DFT results

compound  symmetry  system  functional  remark  result
a-SiOCN (11 at.% H, Si40O40N18C10H14 supercell)  -  reaction Si-N + CH3OH → Si-OCH3 + H-N of one molecule with one Si-N bond, attack on Si bonded to 1 O and 3 N, at one 1.74 Å bond chosen for a low-energy TS, the leaving N linking 3 Si with angles of 110° and 115° to that bond  PBE0-D3(BJ) on r²SCAN+rVV10 geometries  not checked against measurements; the glass is a bond-switching model  energy of the pre-reaction complex relative to the gas-phase molecule and the bare glass -0.78 eV
monoclinic HfO2  P2_1/c, #14  In_Hf–Si_Hf, charge state -1  r²SCAN  such values missed their lab check, which had only other elements  initial-state Hf 4f core-level binding energy shift relative to the pristine crystal for an atom 3.7 Å from the defect center -0.48 eV; initial-state Hf 4f core-level binding energy shift relative to the pristine crystal for an atom 4.3 Å from the defect center -0.40 eV; initial-state Hf 4f core-level binding energy shift relative to the pristine crystal for an atom 4.5 Å from the defect center -0.24 eV; initial-state Hf 4f core-level binding energy shift relative to the pristine crystal for an atom 4.9 Å from the defect center -0.52 eV
amorphous In-Ga oxide (In:Ga = 3:1)  -  metal with a share of the trapped electrons at interstitial H (charge -1; with two electrons trapped on metals)  LAK ΔSCF on r²SCAN geometries  not checked against measurements; a learned potential made the glass; most sites may ionize in a larger cell; some sites aren't minima in HSE06; most sites include a lasting rearrangement of the glass; most sites are probably less stable than at charge +1  1σ spread of the In 3d core-level binding-energy shift over 48 sites where that atom is In 0.26 eV
alpha-quartz GeO2  -  Al_Ge–Hf_Ge, charge 0, spin 1/2, about C1 symmetry, nucleus: Ge with 4 O at 1.73 to 1.75 Å, 3.62 Å from the atom with the most spin  PBEsol on HSE06 geometries  HSE06, which gave the structure, may spread the hole too far; the sign means little, as η is near 1  ⁷³Ge quadrupolar coupling constant 10.4 MHz
AlN  -  point defect Co_Al, charge -2, spin 1, about C1 symmetry, nucleus: N with 3 Al at 1.81 to 1.82 Å and 1 Co at 2.11 Å, 2.11 Å from the atom with the most spin  r²SCAN on HSE06 geometries  the sign means little, as η is near 1  ¹⁴N nuclear quadrupole coupling constant -0.42 MHz
S-decorated O vacancy near the interface of amorphous Al2O3 on amorphous InGaZnO4  -  a-Al2O3 side of interface 1, d = 0.6 Å  HSE06  one site in one model; a metastable level; the glass itself may hold the carrier; includes a wider rearrangement of the stack; its depth differs with its charge; this method missed its lab check  Et − Ev (+5/+4), a-InGaZnO4 0.59 eV
clean Rh(111)  -  ordered monolayer of the phosphonic acid C11H25O4P (R-PO(OH)2 → RPO3H* + ½ H2, R = 11-hydroxyundecyl)  optB88-vdW on rev-vdW-DF2 geometries  this kind of calculation missed its lab check  surface coverage that minimizes the energy per molecule (out of 3.22, 4.02 and 4.6) 4.02 molecules/nm²
h-BN  P63/mmc  Mg on B's site next to Mg on B's site, at the measured lattice, charge -1, spin 1/2, about C1 symmetry, nucleus: Mg with 4 N at 1.89 to 2.37 Å, part of the defect, 2.0 Å from the atom with the most spin  HSE06  this charge is never the stable one; the isotropic part lacks core polarization  smallest-magnitude principal value of the ²⁵Mg hyperfine tensor 4.58 MHz; principal value of A(²⁵Mg) with the second-largest magnitude 6.30 MHz; ²⁵Mg HFC principal component Aii (largest in magnitude) 6.43 MHz
PtSe2-supported ZrSSe layer (S-Zr-Se bottom to top) in the registry halfway between AbC AcB and AbC BaC  -  site letters run upward, cations lowercase and anions uppercase, layers constrained to equal in-plane lattice constants  HSE06-D3(BJ) on r²SCAN+rVV10 geometries  not checked against measurements; sensitive to the layer spacing, which this method didn't relax  energy difference relative to the AbC AcB stacking configuration 16.73 meV per unit cell
a-GaZnO (Ga:Zn = 1:5)  -  O vacancy holding one H (charge 0; as H on metal; the missing O was bonded to 4 Zn; nearest metals Zn at 1.8 Å, Zn at 1.9 Å, Zn at 2.1 Å, Zn at 2.4 Å and Zn at 3.6 Å)  LAK on r²SCAN geometries  not checked against measurements; a learned potential made the glass; this form is never the stable one in HSE06  rms width of the whole ESR spectrum from In, Ga and H hyperfine coupling 1.5 mT; residual In, Ga and H hyperfine-induced ESR width without the dominant nucleus (SD of the full spectrum about its centre) 1.1 mT; spin participation ratio (as a fraction of a cell of about 150 atoms) 0.057
diffusion of the interstitial N along the coincidence interface of C54 TiSi2(001) with Ti-terminated TiN(111)  -  supercell of 7:19 surface unit cells, 4.2° in-plane rotation, -3.1% and -3.6% strain applied to TiN, indexed with a < b < c  r²SCAN  this method missed its lab check; an idealized interface; the host has moments that may be an artifact; not relaxed in its magnetic state; the interface was relaxed in a higher electronic state  defect segregation energy, E_seg, from the TiSi2 bulk to the boundary (negative for attraction) -2.38 eV
rutile TiO2  P4_2/mnm, #136  point defect Ni_Ti, spin magnetic moments of 0 and 1 μB in charge states 0 and -1, respectively  DD-r²SCAN  the same atoms are lower as another defect; the spin is unsure; a lower electronic state was found; depends on the cell's size; such values missed their lab check  emission linewidth at 0 K for electron capture by the 0 charge state 0.51 eV
GaN  -  Si_Ga–Zn_Ga, minimum-energy configuration at every charge state  r²SCAN  not checked against measurements  relaxation volume ΔV_rel of the 0 charge state -4.0 Å3; rate of change of formation energy with (001) in-plane biaxial tensile strain at charge 0 71 meV/%; strain derivative of the defect formation energy for uniaxial stress along [100] (tensile strain positive), charge state 0, minimum over defect orientations 17 meV/%; strain derivative of the defect formation energy for uniaxial stress along [100] (tensile strain positive), charge state 0, maximum over defect orientations 28 meV/%
MoN  Pnma, #62  In_i migration, lattice constants b < c < a  r²SCAN  -  q_Bader(In) at the transition state 0.96 e; magnetic moment of In at the transition state 0 Bohr magnetons; V_rel (saddle point) 28.4 Å3; d_min(In-N) at the TS 2.01 Å; d_min(In-Mo) at the TS 2.39 Å
HfSiO4 (amorphous)  -  reaction Si-O + NH3 → Si-NH2 + H-O of one molecule with one Si-O bond, one site chosen for a low-lying TS, bond length 1.59 Å, attacked Si neighbors: 4 O, leaving O neighbors: 1 Si + 1 Hf, Si–O–Hf angle: 117°  r²SCAN+rVV10  barely checked against measurements; a learned potential made the glass; other bonds change too; probably about 0.2 eV too low, to judge by coupled cluster on molecules; the search is unsure in glasses with a metal; the attacked bond doesn't fully break  transition-state energy relative to the gas-phase molecule and pristine glass -0.09 eV
16-formula-unit cell of α-PbO2-phase TiO2 containing 1 Bi and 1 Ta in place of Ti atoms  -  lowest-energy config. found, stress σ = 0  LDA  the same calculation in r2SCAN+rVV10 missed its lab check; the rutile cell can't hold a distortion that may lower it; these methods wrongly put other TiO2 phases below rutile; the α-PbO2-type cell's phonons weren't tested  energy relative to rutile -52.3 meV per formula unit
interstitial F in a stack of amorphous ZrO2 between TiN(001) electrodes with 5.2 more O per nm²  -  2.4 Å from the electrode's outer plane at interface 1, 8.6×10¹³ per cm²  HSE06  one site in one model; only metastable here; includes a wider rearrangement of the stack; another form of the defect shifts it differently; only its sign was checked against measurements  ΔΦB,n (> 0 when the effective work function increases) 0.21 eV
Si(100)-(2×1) with two Cl atoms per dimer, one at each end  -  C atom (in C4H11N; bonded to 3 C and N) of reacted tBuNH2 (bonded to the surface, from which Cl came loose), at a coverage of 0.85/nm²  HSE06 ΔSCF on r²SCAN+rVV10 geometries  other products may be lower  EB(C 1s) (adsorbate-free surface E_vac = 0, calibrated to one experimental line) 292.20 eV
quartz (SiO2)  P3_221, #154  point defect Re_Si, charge +1, spin 1, about C2 symmetry, nucleus: Re with 4 O at 1.82 to 1.83 Å, part of the defect and with the most spin  r²SCAN on HSE06 geometries  -  site spin magnetisation (Voronoi-cell integration) 1.327 electrons
Ni(dmap)2 adsorbed on Ni/Si-terminated NiSi(111) precovered with 7.8 Ni per nm²  -  1.54 nm² cell, dmap: 1-dimethylamino-2-propoxide  RPBE//rev-vdW-DF2  the same calculation in rev-vdW-DF2 missed its lab check on clean surfaces  E_ads (negative if bound) -0.93 eV
breakup of surface-bound SiH2I into an adsorbed SiHI fragment and one hydrogen adatom on the scandium/silicon-terminated (010) face of ScSi (c the shortest axis, b the longest)  -  -  harmonic transition-state theory on optB88-vdW//rev-vdW-DF2  the same calculation in rev-vdW-DF2 missed its lab check on barriers; a bond is so stretched that an adsorbate may be little more than its pieces; the barrier may be far too high, as the path may not begin at the reactant's lowest pose; only an estimate, as no saddle converged; a reactant or product has no intact minimum  log10 of the forward rate constant in s⁻¹ at 200 °C 10.2; log10 of the forward rate constant in s⁻¹ at 300 °C 10.7; log10 of the forward rate constant in s⁻¹ at 400 °C 11.1
oxygen interstitial near the heterointerface of an amorphous Al2O3 film on amorphous InGa3Zn2O8  -  5.8 Å into a-InGa3Zn2O8 from interface 1, q = +2: 1 O neighbours, q = -2: 1 Ga + 2 In + 1 Zn neighbours  HSE06  one site in one model; the defect moves or rebonds away from this site; its depth differs with its charge  total spin magnetic moment (q = -1) 1 Bohr magnetons; nearest-neighbor distance of the O atom, to Ga, charge state -1 1.917 Å; IAO-based partial atomic charge on O at total charge -1 -0.90 e; Hirshfeld spin population of the most spin-polarized atom, O, charge state -1 0.84 Bohr magnetons
reaction of MoO(NH2)3Cl with NH3 to form MoO(NH2)4 and HCl in the gas phase  -  -  ωB97X-D3(BJ)  -  bond length r(Mo–Cl) (reactant 1, reacting bond) 2.49 Å; Mo–Cl Mayer bond order in the first reactant (reacting bond) 0.84; q(Mo) (Hirshfeld, reactant 1) 0.90 e; bond distance d(H–N) (reactant 2, reacting bond) 1.01 Å; Mayer bond order of the second reactant's reacting hydrogen–nitrogen bond 1.00
a-InGaZnO (In:Ga:Zn = 1:4:1)  -  O atom (bonded to 2 In and 1 Ga; 3.67 Å from the defect) at interstitial H (charge +1; as a hydroxyl; nearest metals Zn at 2.4 Å, In at 2.7 Å, In at 2.8 Å, Zn at 2.9 Å and Ga at 3.2 Å)  LAK on r²SCAN geometries  such values missed their lab check; a learned potential made the glass  ¹⁷O quadrupole coupling constant (C_Q) 3.31 MHz